First-principles data

Calculations on WMn2Al (Fm-3m) with LDA yield a DOS within ~0.2 eV of EF of 0.896 states/eV per atom, a Fermi-surface average of vF of 2.352 10⁵ m/s, an electron spin polarization in an energy window around EF of -45.83 % and a maximum spin magnetic moment on a single atom of 0.521 μB.
With PBEsol, we obtain for the (101) Ti2Ag surface (I4/mmm) (11.3 Å film) a DOS within ~0.2 eV of EF of 1.103 states/eV per atom.
Calculations on Ru5Ir4 (I4/mmm) with r2SCAN yield a DOS within ~0.2 eV of EF of 0.883 states/eV per atom.
Calculations on the (100) surface of Sc4CNO2 (I4/mmm) (9.0 Å film) with vdW-DF-C09 yield a DOS within ~0.2 eV of EF of 0.162 states/eV per atom.
With GAM, we obtain for the (010) BaRu2Ge2 surface (Fddd) (7.9 Å film) a DOS within ~0.2 eV of EF of 0.770 states/eV per atom.
Calculations on Mn2Fe (C2/c) with LDA yield a DOS within ~0.2 eV of EF of 1.097 states/eV per atom.
With BLYP, we obtain for RuIr2Co (P4/mmm) a DOS within ~0.2 eV of EF of 1.136 states/eV per atom, a Fermi-surface average of vF of 4.440 10⁵ m/s, an electron spin polarization in an energy window around EF of -7.28 % and a maximum spin magnetic moment on a single atom of 1.165 μB.
With HSE12s, we obtain for Fe2Co (I4/mmm) a DOS within ~0.2 eV of EF of 0.246 states/eV per atom, an electron spin polarization in an energy window around EF of -14.75 % and a maximum spin magnetic moment on a single atom of 3.335 μB.
Calculations on the (110) Y5Pd4In surface (P4/mmm) (7.4 Å film) with r2SCAN+SOC (remark: doubtful) yield a DOS within ~0.2 eV of EF of 0.603 states/eV per atom.
Calculations on the (110) TiPt2Cu surface (P4/mmm) (6.8 Å film) with HSE06 yield a DOS within ~0.2 eV of EF of 0.311 states/eV per atom.
With PBEsol, we obtain for HfPdAgAl (F-43m) a DOS within ~0.2 eV of EF of 0.398 states/eV per atom, a Fermi-surface average of vF of 5.208 10⁵ m/s, a Hill shear modulus of 27.33 GPa, a VRH Young's modulus of 77.38 GPa, an elastic tensor component C11 of 165.5 GPa and an elastic tensor component C12 of 147.2 GPa.
Calculations on the (100) La8Al2Ge surface (C2/m) (8.8 Å film) with HSE06 yield a DOS within ~0.2 eV of EF of 0.771 states/eV per atom.
With WC, we obtain for a (010)-oriented film of HfCo6Zn5 (about 12 Å thick ({110} on the underlying cubic axes)) a DOS within ~0.2 eV of EF of 1.333 states/eV per atom.
With LDA, we obtain for the (100) MgNiSi surface (P4/nmm) (9.6 Å film) a DOS within ~0.2 eV of EF of 0.578 states/eV per atom.
Calculations on the (100) Hf5CN4 surface (C2/m) (18.5 Å film) with HSE06 yield a DOS within ~0.2 eV of EF of 0.219 states/eV per atom.
Calculations on the (11-20) HfTi2C2 surface (R-3m) (6.3 Å film) with HSE06 yield a DOS within ~0.2 eV of EF of 0.523 states/eV per atom.